According to r2SCAN+rVV10, BCl₃/α-Al₂O₃(1-102) (clean surface) (associative (non-dissociative) adsorption at 0.82 nm⁻²) has a surface deformation energy of 0.96 eV, an adsorbate deformation energy of 2.04 eV, an interaction energy of the deformed adsorbate and surface of -5.74 eV, a non-local dispersion part of the adsorption energy of -0.42 eV, a zero-point energy change upon adsorption (ΔZPE) of 0.04 eV and a top harmonic vibrational wavenumber of the adsorbate of 1047 cm⁻¹.